DFT results

Task: estimate the DFT (r2SCAN) result for Zn4CuNi3 (space group P4/mmm).
Answer: shear modulus 56 GPa and Young's modulus 150 GPa

Q: What does r2SCAN+rVV10 give for SrH2S3 (space group P21)?
A: The shear modulus is 12 GPa and the Young's modulus is 31 GPa.

Q: What does r2SCAN+U+rVV10 give for Cu2Si2O5 (space group P21/c)?
A: The shear modulus is 27 GPa and the Young's modulus is 62 GPa.

Task: estimate the DFT (r2SCAN) result for Cr2Ca3Sr2O7 (space group Immm).
Answer: shear modulus 74 GPa and Young's modulus 182 GPa